formula & space group & system & experiment & functional & result \\
\hline
orthorhombic CuGa$_{2}$Si$_{2}$ & #63 & - & - & r2SCAN meta-GGA & calculated density 4.77 g/cc; cohesive energy per atom 3.77 eV per atom; density of states at the Fermi level 0.239 per eV per atom \\
monoclinic BaBiSnF$_{7}$ & #14 & - & - & r2SCAN meta-GGA & calculated density 5.96 g/cc; energy above the lowest-energy combination of other phases 5 meV/atom; cohesive energy per atom 4.42 eV per atom \\
monoclinic IrO(AsO$_{4}$) & #15 & - & - & r2SCAN+rVV10 & calculated density 6.56 g/cc; energy above the lowest-energy combination of other phases 82 meV/atom; cohesive energy per atom 4.53 eV per atom; density of states at the Fermi level 0.17 per eV per atom \\
Ca2PdTe & Cmcm & - & - & r2SCAN meta-GGA & calculated density 4.62 g/cc; energy above the lowest-energy combination of other phases 105 meV/atom; cohesive energy per atom 3.83 eV per atom; density of states at the Fermi level 0.27 per eV per atom \\
trigonal ZnFe$_{2}$Mo$_{2}$O$_{10}$ & #156 & - & - & r2SCAN+U & calculated density 4.39 g/cc; energy above the lowest-energy combination of other phases 125 meV/atom \\
MnFeTe2 & Pmma & - & - & r2SCAN+rVV10 & calculated density 6.66 g/cc; energy above the lowest-energy combination of other phases 114 meV/atom; cohesive energy per atom 3.57 eV per atom \\
monoclinic Ir$_{2}$WO$_{7}$ & #14 & - & - & r2SCAN+rVV10 & calculated density 9.87 g/cc; energy above the lowest-energy combination of other phases 79 meV/atom; cohesive energy per atom 5.80 eV per atom; density of states at the Fermi level 0.28 per eV per atom \\
monoclinic AlZr$_{3}$N$_{5}$ & #14 & - & - & r2SCAN+rVV10 & calculated density 5.50 g/cc; energy above the lowest-energy combination of other phases 44 meV/atom; cohesive energy per atom 6.86 eV per atom \\
GdZrO4 & P-1 & - & - & r2SCAN meta-GGA & calculated density 6.88 g/cc; energy above the lowest-energy combination of other phases 97 meV/atom; cohesive energy per atom 6.87 eV per atom \\
rhombohedral InSbSe$_{3}$ & #160 & - & InSbSe3 (α, orthorhombic): density = 6.16 g/cm³ & r2SCAN+rVV10 & calculated density 5.45 g/cc; cohesive energy per atom 3.14 eV per atom \\
monoclinic BaMnTaN$_{3}$ & #9 & - & - & r2SCAN meta-GGA & calculated density 6.99 g/cc; energy above the lowest-energy combination of other phases 12 meV/atom; cohesive energy per atom 5.70 eV per atom \\
hexagonal SrCuO & #187 & - & - & r2SCAN meta-GGA & calculated density 4.85 g/cc; energy above the lowest-energy combination of other phases 366 meV/atom; cohesive energy per atom 4.46 eV per atom; density of states at the Fermi level 0.08 per eV per atom \\
ScNb2C2 & R-3m & - & - & DFT (PBEsol) & calculated density 6.41 g/cc; energy above the lowest-energy combination of other phases 67 meV/atom; density of states at the Fermi level 0.73 per eV per atom \\
monoclinic BiSnCl$_{5}$ & #14 & - & - & r2SCAN+rVV10 & calculated density 4.19 g/cc; energy above the lowest-energy combination of other phases 37 meV/atom; cohesive energy per atom 2.98 eV per atom \\
triclinic Nb$_{6}$C & #2 & no spin & - & r2SCAN meta-GGA & calculated density 8.19 g/cc; cohesive energy per atom 6.82 eV per atom; density of states at the Fermi level 0.83 per eV per atom \\
monoclinic Ru$_{6}$W$_{4}$O$_{27}$ & #12 & - & - & r2SCAN+U & calculated density 3.81 g/cc; energy above the lowest-energy combination of other phases 181 meV/atom; density of states at the Fermi level 0.12 per eV per atom \\
rhombohedral Y$_{2}$Ti$_{2}$Si$_{3}$ & #166 & - & - & r2SCAN meta-GGA & calculated density 3.92 g/cc; energy above the lowest-energy combination of other phases 315 meV/atom; cohesive energy per atom 5.04 eV per atom; density of states at the Fermi level 0.48 per eV per atom \\
Co2RhSi & Pnma & - & - & r2SCAN meta-GGA & calculated density 8.74 g/cc; energy above the lowest-energy combination of other phases 44 meV/atom; cohesive energy per atom 5.28 eV per atom; density of states at the Fermi level 0.55 per eV per atom \\
monoclinic NbTe2 & C2/m & - & density = 7.62 g/cm³ & r2SCAN+rVV10 & calculated density 7.23 g/cc; energy above the lowest-energy combination of other phases -52 meV/atom; cohesive energy per atom 4.47 eV per atom; density of states at the Fermi level 0.36 per eV per atom \\
trigonal ThC (thorium(IV) carbide) & #164 & - & ThC (NaCl type, Fm-3m): density = 10.67 g/cm³ (X-ray density) & DFT (PBEsol) & calculated density 11.06 g/cc; energy above the lowest-energy combination of other phases 53 meV/atom; density of states at the Fermi level 0.67 per eV per atom \\
monoclinic Y$_{2}$NiFeO$_{6}$ & #14 & - & - & r2SCAN+U & calculated density 5.87 g/cc; energy above the lowest-energy combination of other phases 12 meV/atom; density of states at the Fermi level 0.12 per eV per atom \\
tetragonal TaW$_{7}$ & #123 & - & - & r2SCAN meta-GGA & calculated density 18.90 g/cc; energy above the lowest-energy combination of other phases 2 meV/atom; cohesive energy per atom 8.02 eV per atom; density of states at the Fermi level 0.31 per eV per atom \\
hexagonal YScTe$_{3}$ & #194 & - & - & r2SCAN+rVV10 & calculated density 4.93 g/cc; energy above the lowest-energy combination of other phases 177 meV/atom; cohesive energy per atom 4.60 eV per atom \\
Ba2Al2Se5 & Pbca & - & - & r2SCAN meta-GGA & calculated density 4.56 g/cc; energy above the lowest-energy combination of other phases 7 meV/atom; cohesive energy per atom 4.37 eV per atom \\
orthorhombic Ti$_{2}$V$_{10}$Ga$_{3}$Sb & #47 & - & - & r2SCAN meta-GGA & calculated density 6.57 g/cc; energy above the lowest-energy combination of other phases 62 meV/atom; cohesive energy per atom 4.45 eV per atom; density of states at the Fermi level 0.72 per eV per atom \\
triclinic AuWSe$_{3}$ & #2 & - & - & r2SCAN+rVV10 & calculated density 9.16 g/cc; energy above the lowest-energy combination of other phases 39 meV/atom; cohesive energy per atom 4.43 eV per atom; density of states at the Fermi level 0.02 per eV per atom \\
monoclinic Ca$_{4}$HfAs$_{4}$ & #12 & - & - & r2SCAN meta-GGA & calculated density 4.51 g/cc; energy above the lowest-energy combination of other phases 87 meV/atom; cohesive energy per atom 4.19 eV per atom \\
monoclinic Sr$_{2}$SmMgN$_{3}$ & #12 & - & - & r2SCAN meta-GGA & calculated density 4.75 g/cc \\
orthorhombic TaVGe$_{2}$ & #58 & - & - & r2SCAN meta-GGA & calculated density 10.19 g/cc; energy above the lowest-energy combination of other phases 104 meV/atom; cohesive energy per atom 5.35 eV per atom; density of states at the Fermi level 0.53 per eV per atom \\
orthorhombic NbCrSn$_{4}$ & #22 & - & - & r2SCAN meta-GGA & calculated density 7.82 g/cc; energy above the lowest-energy combination of other phases 88 meV/atom; cohesive energy per atom 3.80 eV per atom; density of states at the Fermi level 0.53 per eV per atom \\
orthorhombic LaMoN$_{3}$ & #33 & - & - & r2SCAN meta-GGA & calculated density 7.01 g/cc; energy above the lowest-energy combination of other phases 8 meV/atom; cohesive energy per atom 5.88 eV per atom \\
LaGeO2(PO4) & P21/c & - & - & r2SCAN+rVV10 & calculated density 5.12 g/cc; energy above the lowest-energy combination of other phases 171 meV/atom; cohesive energy per atom 5.91 eV per atom \\